First-principles data

uncovered (0001) face of ruthenium, N atom (in C8H20N2Si; bonded to 2 C and Si, and to Ru of the surface) of reacted SiH2(NEt2)2 (split into C8H20N2Si (on Ru) and 2 × H (on Ru)), surface coverage 0.63 nm⁻² / r²SCAN+rVV10 (remark: other products may be lower) / smallest bonded N–C distance 1.48 Å / N-C bond length (max) 1.49 Å / bond length d(N-Si) 1.82 Å / N–Ru(surf) bond length 2.30 Å / height above the topmost non-hydrogen atom of the adsorbate-free surface 2.4 Å
bare AlN(10-10) surface, N atom (in C2H6N; bonded to 2 C, and to Al of the surface) of reacted SiMe2(NMe2)2 (split into C4H12NSi (on Al and N) and C2H6N (on Al)), surface coverage 1.08 nm⁻² / r²SCAN+rVV10 (remark: other products may be lower) / smallest bonded N–C distance 1.44 Å / N-C bond length (max) 1.45 Å / N–Al(surf) bond length 1.84 Å / height above the topmost non-hydrogen atom of the adsorbate-free surface 1.9 Å
dried amorphous SiO2, with strained, exposed Si and 1.4 free OH per nm², N atom (in C6H16HfN2; bonded to 2 C and Hf, and to Si of the surface) of reacted Hf(NEtMe)4 (split into C6H16HfN2 (on O and Si) and 2 × C3H8N (on Si)), coverage 0.69 per nm² / r²SCAN+rVV10 (remark: one small patch, and a learned potential made the glass; the surface is metastable, as it has a lower form; other products may be lower) / smallest bonded N–C distance 1.47 Å / N-C bond length (max) 1.50 Å / bond length d(N-Hf) 2.36 Å / N–Si(surf) bond length 1.77 Å / height above the topmost non-hydrogen atom of the adsorbate-free surface -0.3 Å
(OH + H)/Si0.5Ge0.5(100) (Si–OH and Ge–H on each dimer, alternate sides of the row), N atom (in C6H18HfN3; bonded to 2 C and Hf; one of 3 alike) of the adsorbed product of the step O-H* + Hf(NMe2)4 → O-Hf(NMe2)3* + HNMe2, surface coverage 0.82 nm⁻² / r²SCAN+rVV10 (remark: one random arrangement of the alloy; the product may have lower forms) / smallest bonded N–C distance 1.44 Å / N-C bond length (max) 1.45 Å / bond length d(N-Hf) 2.02 Å / height above the topmost non-hydrogen atom of the adsorbate-free surface 2.9 Å
bare C54-TiSi2(001), N atom (in C8H24N4Ta; bonded to 2 C and Ta, and to Ti of the surface; one of 2 alike) of reacted Ta(NMe2)5 (split into C8H24N4Ta (on Si and Ti) and C2H6N (on Ti)), coverage 0.64 per nm² / r²SCAN+rVV10 (remark: the thin slab distorts; the surface is metastable, as it has a lower form; other products may be lower) / smallest bonded N–C distance 1.47 Å / N-C bond length (max) 1.48 Å / bond length d(N-Ta) 2.31 Å / N–Ti(surf) bond length 2.14 Å / height above the topmost non-hydrogen atom of the adsorbate-free surface 2.3 Å
Mo(110) with one threefold-site O atom per two top-layer Mo atoms (2×1 periodicity), N atom (bonded to 2 C and Zr, and to Mo of the surface; one of 3 alike) of intact adsorbed ZrCp(NMe2)3, surface coverage 0.89 nm⁻² / r²SCAN+rVV10 (remark: at best metastable, as a reacted form is lower) / smallest bonded N–C distance 1.46 Å / N-C bond length (max) 1.47 Å / bond length d(N-Zr) 2.40 Å / N–Mo(surf) bond length 2.41 Å / height above the topmost non-hydrogen atom of the adsorbate-free surface 1.3 Å
uncovered (110) face of tungsten, N atom (in C8H23N4Ti; bonded to 2 C and Ti, and to W of the surface; one of 3 alike) of reacted Ti(NMe2)4 (split into C8H23N4Ti (on W) and H (on W)), surface coverage 0.88 nm⁻² / r²SCAN+rVV10 (remark: other products may be lower) / smallest bonded N–C distance 1.44 Å / N-C bond length (max) 1.46 Å / bond length d(N-Ti) 2.01 Å / N–W(surf) bond length 2.21 Å / height above the topmost non-hydrogen atom of the adsorbate-free surface 2.4 Å
Si(100)-(2×1) with every dimer capped by one NH2 and one H, the NH2 groups aligned on one side of the row, N atom (in C9H24HfN3; bonded to 2 C and Hf; one of 3 alike) of the adsorbed product of the step N-H* + Hf(NEtMe)4 → N-Hf(NEtMe)3* + HNEtMe, surface coverage 0.85 nm⁻² / r²SCAN+rVV10 (remark: the product may have lower forms) / smallest bonded N–C distance 1.45 Å / N-C bond length (max) 1.46 Å / bond length d(N-Hf) 2.07 Å / height above the topmost non-hydrogen atom of the adsorbate-free surface 1.8 Å
bare monoclinic-phase HfO2 (-111) substrate, N atom (bonded to 2 C and Si, and to Hf of the surface; one of 2 alike) of intact adsorbed SiMe2(NMe2)2, surface coverage 0.76 nm⁻² / r²SCAN+rVV10 (remark: at best metastable, as a reacted form is lower) / smallest bonded N–C distance 1.48 Å / N-C bond length (max) 1.49 Å / bond length d(N-Si) 1.80 Å / N–Hf(surf) bond length 2.62 Å / height above the topmost non-hydrogen atom of the adsorbate-free surface 1.4 Å
(0001)-oriented β-Si3N4 with surface concentrations of 6.0 × 10¹⁴ NH2/cm² and 6.0 × 10¹⁴ NH/cm², N atom (in C9H17HfN2; bonded to 2 C and Hf; accepting an H bond from N; one of 2 alike) of the adsorbed product of the step N-H* + HfCp(NMe2)3 → N-Hf(C5H5)(NMe2)2* + HNMe2, surface coverage 0.67 nm⁻² / r²SCAN+rVV10 (remark: the product may have lower forms) / smallest bonded N–C distance 1.45 Å / N-C bond length (max) 1.46 Å / bond length d(N-Hf) 2.07 Å / H···acceptor distance of the hydrogen bond accepted from N 2.20 Å / height above the topmost non-hydrogen atom of the adsorbate-free surface 2.5 Å
hydroxylated monoclinic ZrO2(-111) surface (4.5 bridging OH/nm²), N atom (in C6H18HfN3; bonded to 2 C and Hf, and to Zr of the surface; one of 2 alike) of the adsorbed product of the step O-H* + Hf(NMe2)4 → O-Hf(NMe2)3* + HNMe2, surface coverage 0.75 nm⁻² / r²SCAN+rVV10 (remark: the product may have lower forms) / smallest bonded N–C distance 1.46 Å / N-C bond length (max) 1.47 Å / bond length d(N-Hf) 2.16 Å / N–Zr(surf) bond length 2.43 Å / height above the topmost non-hydrogen atom of the adsorbate-free surface 0.9 Å
bare a-InGaZnO4 surface, N atom (in C2H6N; bonded to 2 C, and to Ga of the surface) of the adsorbed product of the step Ta(NMe2)5 → Ta(NMe2)4* + NMe2*, surface coverage 0.86 nm⁻² / r²SCAN+rVV10 (remark: one small patch, and a learned potential made the glass; the product may have lower forms) / smallest bonded N–C distance 1.47 Å / N-C bond length (max) 1.48 Å / N–Ga(surf) bond length 1.89 Å / height above the topmost non-hydrogen atom of the adsorbate-free surface 0.6 Å